We ran HSE06 on a S–C defect pair (S(C)–C(i)) in cubic diamond (C) and found that its binding energy of the complex for (S(C)–C(i))^+2 formed from S(C)^+2 + C(i)^0 (energy released on pairing) is 1.03 eV and its binding energy of the complex for (S(C)–C(i))^+1 formed from S(C)^+1 + C(i)^0 (energy released on pairing) is 2.98 eV.

We ran HSE06 on a Cl–vacancy defect pair (Cl(S)–V(S)) in tungstenite (WS2) (P6_3/mmc) and found that its binding energy of the complex for Fermi energy at the valence band edge (energy released on pairing) is 0.05 eV, its binding energy of the complex for Fermi energy at mid-gap (energy released on pairing) is 0.32 eV, its binding energy of the complex for Fermi energy at the conduction band edge (energy released on pairing) is 0.56 eV and its binding energy of the complex for neutral defects (energy released on pairing) is 0.68 eV.